First-principles data

crystal & symmetry & system & functional & remark & result \\
\hline
rhodium thermal ALD on the Rh(211) surface by alternating Rh(acac)(CO)2 and HCOOH pulses & - & doses: 10 Pa for 2 s then 100 Pa for 10 s, with 5 s purges, acac: acetylacetonate & a mean-field microkinetic model on rev-vdW-DF2 (worse than guessing on published processes) & this model missed its lab check; every site acts as a step edge in the model; the precursor already loosens a ligand as it lands; the model has no sink for the precursor's carbon, so any that stays limits growth; self-limited growth & net Rh growth per cycle at 400 °C 3.8 atoms/nm² \\
gas-phase reaction MoOF4 + SiH3N(CH3)2 → MoO(N(CH3)2)F3 + SiH3F & - & - & transition-state theory with Eckart tunneling on ωB97M-V//ωB97X-D3(BJ) (ωB97X-V for some structures) & not checked against measurements; overstated, as the saddle lies below the reactants & decadic logarithm of the fraction of reactive collisions in the infinite-pressure limit at 100 °C -3.6; decadic logarithm of the fraction of reactive collisions in the infinite-pressure limit at 200 °C -4.2; decadic logarithm of the fraction of reactive collisions in the infinite-pressure limit at 300 °C -4.6; decadic logarithm of the fraction of reactive collisions in the infinite-pressure limit at 400 °C -4.8 \\
β-Si3N4(0001) with mixed NH2 (6.0 per nm²) and NH (6.0 per nm²) termination & - & reaction N-H* + GaMe3 → N-GaMe2* + CH4 (first ligand exchange), 1.50 nm² simulation cell & HSE06-D3(BJ)//r2SCAN+rVV10 & r2SCAN+rVV10 missed its lab check on barriers & ΔE‡ (from the adsorbed state) 1.42 eV; apparent activation energy (TS relative to the separated reactants) 0.28 eV; ΔE‡_rev (adsorbed products) 1.45 eV \\
zincblende GaAs & F-43m & As vacancy next to a N atom occupying an As lattice site, charge +1, atom: N with 4 Ga at 1.97 to 2.11 Å, part of the defect & r2SCAN ΔSCF & such values missed their lab check; one k-point can split like atoms by about 0.3 eV & N 1s core-level shift with respect to N_As in the 0 charge state 0.35 eV; initial-state N 1s binding-energy shift with respect to the N_As defect with charge 0 0.36 eV; final-state contribution to the N 1s core-level shift relative to N on the As site in charge state 0 -0.01 eV \\
hydroxylated monoclinic HfO2 (-111) facet with 2.3 terminal OH and 2.3 μ-OH groups per nm² & - & surface O atom (bonded to Hf, and to Si of the adsorbate; accepting an H bond from O; level with the adsorbate-free surface's top heavy atom) beside the adsorbed product of the step O-H* + SiMe3Cl → O-SiMe3* + HCl, θ = 0.76 nm⁻² & r2SCAN on r2SCAN+rVV10 geometries & the product may have lower forms & ground-state Bader charge of O -1.49 e; Q_Bader of O (final state, incl. core-hole charge) -0.87 e \\
N in an interstitial site at the commensurate NiAl(110)/low-quartz SiO2(0001) interface with O termination on the SiO2 side & - & 1.74 nm² of interface per solute atom, surface cell ratio 15:8, relative rotation 30°, residual SiO2 strain 2.9% / 0.8% & RPBE & the same calculation in r2SCAN missed its lab check; an idealized interface, with no sites tried inside the SiO2; the partner has distorted; the fracture surfaces are metastable; the conductor would break within itself first; the bare oxygen-rich face may have a lower form & Rice-Wang change in work of separation per solute atom, solute on the NiAl fracture surface (negative if embrittling) -0.45 eV \\
clean Mo(110) surface & - & reaction MoO2Cl2 → MoO2Cl* + Cl* at a full inhibitor layer of trimethoxy(propyl)silane (bound by Si(nPr)(OMe)3 → SiC5H13O2* + CH2O* + ½ H2; 2.0 per nm²), less one molecule per cell,, 1.54 nm² periodic slab model & optB88-vdW//r2SCAN+rVV10 & not checked against measurements; an unconfirmed saddle & apparent barrier (transition state vs. separated reactants) -4.73 eV; barrier height measured from the adsorbed state 0.24 eV \\
Al7BN8 & Cm & Cl in an interstitial position, alloy with an ordered atomic arrangement & r2SCAN with HSE06 band edges & a lower state may be missing; the guest may have taken a host atom's site & most positive stable charge state 3 e \\
the gas-phase dissociation TeMe(SH) → TeMe + SH & - & - & PBE0-D3(BJ)//ωB97X-D3(BJ) & not checked against measurements & ΔE_diss(0 K) 2.25 eV \\
gas-phase dissociative electron attachment e⁻ + GeH(vinyl) → Ge(vinyl) + H⁻ & - & - & ωB97M-V//ωB97X-D3(BJ) & not checked against measurements & thermochemical threshold E_th(0 K) 2.17 eV \\
(CH3)2NNH2 adsorbed on Ni(111) & - & - & r2SCAN+rVV10//rev-vdW-DF2 & the same calculation in rev-vdW-DF2 missed its lab check on binding energies & harmonic free energy of adsorption at 10 Pa and 200 °C -0.27 eV; harmonic free energy of adsorption at 10 Pa and 300 °C 0.00 eV; harmonic free energy of adsorption at 10 Pa and 400 °C 0.27 eV \\
freestanding (100)-oriented tetragonal ZrO2 (P42/nmc) thin film with a thickness of 10 cation layers & - & 3.6 x 3.6 x 5.2 Å reference cell for hkl, uncovered surfaces & r2SCAN+rVV10 & not checked against measurements; it may have no barrier to the lower form; only metastable & CN_eff (cation layer 1 from the surface, two-face average) 5.6; CN_eff (cation layer 2 from the surface, two-face average) 6.3; CN_eff (cation layer 3 from the surface, two-face average) 7.1; CN_eff (cation layer 4 from the surface, two-face average) 6.7; CN_eff (cation layer 5 from the surface, two-face average) 6.8 \\
ligand-exchange equilibrium [Sn(H2O)5]²⁺ + C2H3N3 ⇌ [Sn(C2H3N3)(H2O)3]²⁺ + 2 H2O in water & - & ligand, in any protonation state: 1,2,4-triazole & ωB97M-V/C-PCM//B3LYP-D4 with no outer waters & the same calculation in ωB97M-V/SMD missed its lab check & log10 of the stability constant at 25 °C 1.2 \\
isolated system of one neutral cobalt atom and one neutral platinum atom & - & lowest-lying state found, rV(r)/(Z_1Z_2) in atomic units & scalar-relativistic r2SCAN & not checked against measurements; r2SCAN's free Co atom has a configuration that isn't the lowest in CCSD(T); lacks spin-orbit coupling, which matters here & screening function φ(1.6 Å) 0.000248; screening function φ(1.8 Å) -5.18e-05; screening function φ(2 Å) -0.000195 \\
gas-phase oxidative addition Rh(EtCp) + SiH2Cl2 → Rh(SiH2Cl)(EtCp)Cl & - & - & ωB97X-D3(BJ) & - & Hirshfeld charge at the Rh center of the product 0.28 e \\
gas-phase reaction ZnCl(NCO) → ZnCl + NCO & - & - & a collision-limit estimate on ωB97M(2)//PBE0-D3(BJ) & not checked against measurements & upper-limit estimate of log10(k_∞ / s⁻¹) at T = 200 °C -29.0; upper-limit estimate of log10(k_∞ / s⁻¹) at T = 300 °C -20.8; upper-limit estimate of log10(k_∞ / s⁻¹) at T = 400 °C -15.1 \\
amorphous indium gallium oxide with an atomic In:Ga ratio of 1:5 & - & O atom (neighbours Ga at 1.82 Å (which has 4 O), Ga at 1.87 Å (4 O), Ga at 1.91 Å (3 O); 2.91 Å from the defect) at an O vacancy (charge +1; the missing O was bonded to 4 Ga; nearest metals Ga at 1.9 Å, Ga at 2.1 Å, Ga at 2.4 Å, Ga at 2.4 Å and Ga at 3.2 Å) & HSE06 on r2SCAN geometries & not checked against measurements; a learned potential made the glass; this form is never the stable one in HSE06 & ¹⁷O a_iso -84.0 MHz; smallest-magnitude principal value of the ¹⁷O hyperfine tensor -74.0 MHz; principal ¹⁷O HFCC (middle in magnitude) -75.0 MHz; ¹⁷O hyperfine principal value (largest in magnitude) -103 MHz \\
scission of SiClI3* into SiClI2* and I* on Si-terminated MnP-type RhSi(011) (cell axes ordered b < a < c) & - & - & rev-vdW-DF2 & this method missed its lab check; a reactant or product has no intact minimum; further bonds break past the saddle & E_TS − E_IS, with the adsorbed reactant as initial state 0.00 eV; E_TS − E(gas-phase reactant) -0.96 eV \\
the reaction Mo((CH3)3CN)(NH)* → Mo((CH3)3CNH)N* on Mo/N-terminated β-Mo2N(001) & - & - & harmonic transition-state theory on r2SCAN+rVV10//rev-vdW-DF2 & the same calculation in rev-vdW-DF2 missed its lab check on barriers & log10 k_r (s⁻¹) for the reverse reaction at 300 °C -4.8 \\
TaSi2 & P6_222 & Na atom occupying a Si lattice site, chemical potentials bounded by the elemental phases or spontaneous vacancy formation, competing compounds not considered & r²SCAN & not checked against measurements & solution energy of Na under Ta-rich conditions, relative to bulk Na 2.39 eV; solution energy of Na under Si-rich conditions, relative to bulk Na 3.08 eV \\
an extra Ga atom in borosilicate glass with four B to 15 Si & - & charge +1, mean over cells & r²SCAN & not checked against measurements; the glass is a bond-switching model; a lower path may be missing & overall barrier to travel 10 Å from the most stable position 0.64 eV \\
gaseous (cyclopentadienyl)trimethoxotitanium (TiCp(OMe)3) & - & Ti atom (bonded to 3 O and 5 C), isolated molecule & HSE06 ΔSCF on r2SCAN+rVV10 geometries & less sure for a transition metal in a compound & Ti 2p3/2 binding energy shift relative to Ti bonded to 4 Cl in gas-phase TiCl4 -2.78 eV \\
the aqueous conversion of [Ga(C6H4O2)2(H2O)]⁻ (trigonal bipyramidal, singlet, ligand bound by 4 phenolic O) to [Ga(C6H4O2)2]⁻ (tetrahedral, singlet, ligand bound by 4 phenolic O) & - & balanced by liquid water; ligand, in any protonation state: catecholate & ωB97M-V/SMD//B3LYP-D4 with no outer waters & not checked against measurements & standard free energy change ΔG° at 25 °C 1.3 kJ/mol \\
Ti(C2H5)I3* → TiI3* + C2H5* on Al-terminated Al3Ti(110) & - & - & harmonic transition-state theory on r2SCAN+rVV10//rev-vdW-DF2 & the same calculation in rev-vdW-DF2 missed its lab check on barriers; the saddle has no imaginary mode on a rigid slab; may include the slab's own magnetism & log10 of the backward rate constant in site⁻¹ s⁻¹ at 300 °C and unit coverages 10.2 \\